formula; system; theory; average B–C bond length over 3 bonds to the defect B [Å]
3C-silicon carbide; B–Al defect pair (B_Si–Al_Si), polytype 3C, total charge Q = 0, local symmetry Cs; PBEsol at r2SCAN's lattice; 1.670